Computed values

Within GGA-PBE, ordered Mg0.5Zn0.5O in C2/m, No. 12 is found to have a shortest interatomic distance of 2.120 Å.
Pb3SnSe2Te2 in C2/m, No. 12 was studied in GGA-PBEsol, where its shortest interatomic distance equals 3.012 Å.
Ni3Fe2 in C2/m, No. 12 was studied in GGA-PBEsol, where its shortest interatomic distance equals 2.445 Å.
thortveitite (scandium disilicate) was studied in GGA-PBEsol, where its shortest interatomic distance equals 1.627 Å.
AgMo in P21/m, No. 11 was studied in GGA-PBEsol, where its shortest interatomic distance equals 2.566 Å.
Within GGA-PBE, copper diphosphide (CuP2) in P21/c, No. 14 is found to have a shortest interatomic distance of 2.215 Å.
Within GGA-PBE, wolframite-type magnesium tungstate is found to have a shortest interatomic distance of 1.813 Å.
Ag3Ni2 in C2/m, No. 12 was studied in GGA-PBEsol, where its shortest interatomic distance equals 2.381 Å.
ordered Mg0.4Cd0.4Hg0.2Te0.2Se0.8 in C2, No. 5 was studied in r²SCAN, where its shortest interatomic distance equals 2.570 Å.
WTi5C6 in C2/m was studied in DFT-LDA, where its shortest interatomic distance equals 2.119 Å.
Within GGA-PBEsol, a (100)-oriented surface of HgCd2SSe2 in Imm2, No. 44 (6.4-Å-thick slab) (remark: doubtful) is found to have a shortest interatomic distance of 2.484 Å.
β-AuSe in C2/m was studied in GGA-PBEsol, where its shortest interatomic distance equals 2.447 Å.